Compound	System	Functional	Remark	Result
amorphous WO3 with 4.1 OH per nm² (a model of tungsten's native oxide), carrying the product of Mo(CO)6 → Mo(CO)5* + CO	H2 adsorbed, lateral cell area: 1.46 nm²	transition-state theory on optB88-vdW//r2SCAN+rVV10	not checked against measurements; one patch of a glass that a learned potential made; the precursor's own reaction is doubtful	Arrhenius E$_{des}$ for intact molecular desorption at 250 °C 0.06 eV; log10 of the molecular desorption rate constant in s⁻¹ at 150 °C 12.1; log10 of the molecular desorption rate constant in s⁻¹ at 250 °C 12.3; log10 of the molecular desorption rate constant in s⁻¹ at 350 °C 12.4; log10 of the molecular desorption rate constant in s⁻¹ at 450 °C 12.4
bare (110) face of tungsten	benzoic acid adsorbed, lateral cell area: 1.13 nm²	transition-state theory on r2SCAN+rVV10	-	Arrhenius E$_{des}$ for intact molecular desorption at 250 °C 4.47 eV; log10 of the attempt frequency for molecular desorption in s⁻¹ at 250 °C 20.3; log10 of the molecular desorption rate constant in s⁻¹ at 150 °C -33.0; log10 of the molecular desorption rate constant in s⁻¹ at 250 °C -22.8; log10 of the molecular desorption rate constant in s⁻¹ at 350 °C -15.9; log10 of the molecular desorption rate constant in s⁻¹ at 450 °C -11.0
bare Mo(110)	tricarbonyl(cycloheptatriene)molybdenum adsorbed on a full inhibitor layer of acetylacetone (enol) (bound by Hacac → C5H7O2* + ½ H2; 3.3 per nm²), 1.54 nm² cell	transition-state theory on optB88-vdW//r2SCAN+rVV10	not checked against measurements; with estimated vibrations	Arrhenius E$_{des}$ for intact molecular desorption at 250 °C 0.70 eV; log10 of the molecular desorption rate constant in s⁻¹ at 150 °C 9.6; log10 of the molecular desorption rate constant in s⁻¹ at 250 °C 11.2; log10 of the molecular desorption rate constant in s⁻¹ at 350 °C 12.3
amorphous HfO2 with 6.7 OH per nm²	MoCl5 adsorbed on a full inhibitor layer of aniline (bound by aniline + OH* → C6H6N* + H2O; 4.2 per nm²), 1.19 nm² cell	transition-state theory on optB88-vdW//r2SCAN+rVV10	not checked against measurements; one patch of a glass that a learned potential made; the adsorbed precursor is ionized, so this holds only at about one per cell; with estimated vibrations	Arrhenius E$_{des}$ for intact molecular desorption at 400 °C 0.85 eV; log10 of the molecular desorption rate constant in s⁻¹ at 250 °C 8.3; log10 of the molecular desorption rate constant in s⁻¹ at 400 °C 10.2; log10 of the molecular desorption rate constant in s⁻¹ at 550 °C 11.3
bare (0001) face of ruthenium	tricarbonyl(1,3-cyclohexadiene)ruthenium adsorbed on a full inhibitor layer of trimethoxy(propyl)silane (bound by Si(nPr)(OMe)3 → SiC6H15O3* + ½ H2; 1.9 per nm²), lateral cell area: 1.57 nm²	transition-state theory on r2SCAN+rVV10	not checked against measurements; it binds more strongly between the inhibitors; with estimated vibrations	Arrhenius E$_{des}$ for intact molecular desorption at 250 °C 0.59 eV; log10 of the attempt frequency for molecular desorption in s⁻¹ at 250 °C 18.1; log10 of the molecular desorption rate constant in s⁻¹ at 150 °C 11.0; log10 of the molecular desorption rate constant in s⁻¹ at 250 °C 12.3
amorphous Al$_{2}$O$_{3}$ with 7.2×10¹⁴ OH/cm²	MoO2Cl2 adsorbed on a full inhibitor layer of benzotriazole (bound by benzotriazole + OH* → C6H4N3* + H2O; 3.6 per nm²), less one molecule per cell,, lateral cell area: 1.11 nm²	transition-state theory on r2SCAN+rVV10	not checked against measurements; one patch of a glass that a learned potential made; the slab has a lower form; with estimated vibrations	Arrhenius E$_{des}$ for intact molecular desorption at 400 °C 1.27 eV; log10 of the attempt frequency for molecular desorption in s⁻¹ at 400 °C 18.3; log10 of the molecular desorption rate constant in s⁻¹ at 250 °C 6.1; log10 of the molecular desorption rate constant in s⁻¹ at 400 °C 8.9; log10 of the molecular desorption rate constant in s⁻¹ at 550 °C 10.6
amorphous SiO$_{2}$ with 4.1×10¹⁴ OH/cm²	bis(2,4-dimethylpentadienyl)ruthenium adsorbed on a full inhibitor layer of acetic acid (bound by AcOH + OH* → C2H3O2* + H2O; 3.4 per nm²), less one molecule per cell,, lateral cell area: 1.45 nm²	transition-state theory on HSE06-D3(BJ)//r2SCAN+rVV10	not checked against measurements; one patch of a glass that a learned potential made; the slab has a lower form; with estimated vibrations	Arrhenius E$_{des}$ for intact molecular desorption at 250 °C 0.75 eV; log10 of the molecular desorption rate constant in s⁻¹ at 150 °C 9.9; log10 of the molecular desorption rate constant in s⁻¹ at 250 °C 11.7; log10 of the molecular desorption rate constant in s⁻¹ at 350 °C 12.8
amorphous Ta$_{2}$O$_{5}$ with 4.7×10¹⁴ OH/cm²	MoO2Cl2 adsorbed on a full inhibitor layer of trimethoxy(propyl)silane (bound by Si(nPr)(OMe)3 + H* → SiC5H13O2* + CH4O; 1.6 per nm²), lateral cell area: 1.27 nm²	transition-state theory on optB88-vdW//r2SCAN+rVV10	not checked against measurements; one patch of a glass that a learned potential made; the slab has a lower form; with estimated vibrations	Arrhenius E$_{des}$ for intact molecular desorption at 400 °C 0.94 eV; log10 of the molecular desorption rate constant in s⁻¹ at 250 °C 8.8; log10 of the molecular desorption rate constant in s⁻¹ at 400 °C 10.8; log10 of the molecular desorption rate constant in s⁻¹ at 550 °C 12.1
bare (111) face of copper	RuO4 adsorbed on a full inhibitor layer of butanoic acid (bound by nPrCOOH → C4H7O2* + ½ H2; 6.1 per nm²), less one molecule per cell,, lateral cell area: 1.48 nm²	transition-state theory on rev-vdW-DF2//r2SCAN+rVV10	not checked against measurements; it binds more strongly between the inhibitors; the adsorbed precursor is ionized, so this holds only at about one per cell; with estimated vibrations	Arrhenius E$_{des}$ for intact molecular desorption at 250 °C 0.52 eV; log10 of the molecular desorption rate constant in s⁻¹ at 150 °C 9.2; log10 of the molecular desorption rate constant in s⁻¹ at 250 °C 10.4; log10 of the molecular desorption rate constant in s⁻¹ at 350 °C 11.2
bare WC(0001), ending in W	bis(ethylcyclopentadienyl)ruthenium adsorbed on a full inhibitor layer of aniline (bound by aniline → C6H6N* + ½ H2; 3.4 per nm²), lateral cell area: 0.88 nm²	transition-state theory on r2SCAN+rVV10	not checked against measurements; crowded by its periodic images; with estimated vibrations	Arrhenius E$_{des}$ for intact molecular desorption at 250 °C 0.98 eV; log10 of the attempt frequency for molecular desorption in s⁻¹ at 250 °C 18.2; log10 of the molecular desorption rate constant in s⁻¹ at 150 °C 6.6; log10 of the molecular desorption rate constant in s⁻¹ at 250 °C 8.8; log10 of the molecular desorption rate constant in s⁻¹ at 350 °C 10.3
amorphous TiO$_{2}$ with 4.1×10¹⁴ OH/cm²	tris(acetylacetonato)ruthenium adsorbed, lateral cell area: 1.46 nm²	transition-state theory on HSE06-D3(BJ)//r2SCAN+rVV10	not checked against measurements; a lower, reacted state exists; one patch of a glass that a learned potential made	Arrhenius E$_{des}$ for intact molecular desorption at 250 °C 1.59 eV; log10 of the molecular desorption rate constant in s⁻¹ at 150 °C 1.5; log10 of the molecular desorption rate constant in s⁻¹ at 250 °C 5.1; log10 of the molecular desorption rate constant in s⁻¹ at 350 °C 7.6; log10 of the molecular desorption rate constant in s⁻¹ at 450 °C 9.3
amorphous Si3N4 with 4.3 NH2 and 4.3 NH per nm²	bis(ethylcyclopentadienyl)ruthenium adsorbed on a full inhibitor layer of butylamine (bound by BuNH2 → C4H11N*; 1.7 per nm²), 1.16 nm² cell	transition-state theory on HSE06-D3(BJ)//r2SCAN+rVV10	not checked against measurements; one patch of a glass that a learned potential made; the reference layer relaxed to a lower form; the slab has a lower form; with estimated vibrations	Arrhenius E$_{des}$ for intact molecular desorption at 250 °C 0.99 eV; log10 of the molecular desorption rate constant in s⁻¹ at 150 °C 6.4; log10 of the molecular desorption rate constant in s⁻¹ at 250 °C 8.7; log10 of the molecular desorption rate constant in s⁻¹ at 350 °C 10.2
hydroxylated m-ZrO$_{2}$(-111) with 4.5 × 10¹⁴ bridging OH/cm²	tetrakis(dimethylamido)hafnium adsorbed on a full inhibitor layer of trimethoxy(propyl)silane (bound by Si(nPr)(OMe)3 + H* → SiC5H13O2* + CH4O; 2.3 per nm²), less one molecule per cell,, lateral cell area: 1.33 nm²	transition-state theory on r2SCAN+rVV10	not checked against measurements; with estimated vibrations	Arrhenius E$_{des}$ for intact molecular desorption at 250 °C 2.27 eV; log10 of the attempt frequency for molecular desorption in s⁻¹ at 250 °C 25.1; log10 of the molecular desorption rate constant in s⁻¹ at 150 °C -2.0; log10 of the molecular desorption rate constant in s⁻¹ at 250 °C 3.2; log10 of the molecular desorption rate constant in s⁻¹ at 350 °C 6.7
bare TiN(100)	MoO2Cl2 adsorbed on a full inhibitor layer of 3-hexyne (bound by hexyne → C6H9* + ½ H2; 2.8 per nm²), 1.78 nm² cell	transition-state theory on optB88-vdW//r2SCAN+rVV10	not checked against measurements; its electronic state is in doubt; with estimated vibrations	Arrhenius E$_{des}$ for intact molecular desorption at 400 °C 2.90 eV; log10 of the molecular desorption rate constant in s⁻¹ at 250 °C -8.9; log10 of the molecular desorption rate constant in s⁻¹ at 400 °C -2.6; log10 of the molecular desorption rate constant in s⁻¹ at 550 °C 1.3
Cu$_{2}$O(100) with 5.6 bridging OH per 100 Å² (model for the native oxide on copper)	bis(ethylcyclopentadienyl)ruthenium adsorbed on a full inhibitor layer of aniline (bound by aniline + OH* → C6H6N* + H2O; 4.2 per nm²), less one molecule per cell,, lateral cell area: 1.43 nm²	transition-state theory on HSE06-D3(BJ)//r2SCAN+rVV10	not checked against measurements; with estimated vibrations	Arrhenius E$_{des}$ for intact molecular desorption at 250 °C 0.74 eV; log10 of the molecular desorption rate constant in s⁻¹ at 150 °C 9.4; log10 of the molecular desorption rate constant in s⁻¹ at 250 °C 11.1; log10 of the molecular desorption rate constant in s⁻¹ at 350 °C 12.3
amorphous RuO$_{2}$ film on Ru(0001) bearing 3.8 OH/nm² (model of the native oxide on Ru)	tricarbonyl(trimethylenemethane)ruthenium adsorbed on a full inhibitor layer of (dimethylamino)trimethylsilane (bound by SiMe3(NMe2) + H* → SiC3H9* + C2H7N; 2.5 per nm²), less one molecule per cell,, lateral cell area: 1.57 nm²	transition-state theory on r2SCAN+rVV10	not checked against measurements; one patch of a glass that a learned potential made; with estimated vibrations	Arrhenius E$_{des}$ for intact molecular desorption at 250 °C 0.70 eV; log10 of the attempt frequency for molecular desorption in s⁻¹ at 250 °C 18.2; log10 of the molecular desorption rate constant in s⁻¹ at 150 °C 9.9; log10 of the molecular desorption rate constant in s⁻¹ at 250 °C 11.5; log10 of the molecular desorption rate constant in s⁻¹ at 350 °C 12.6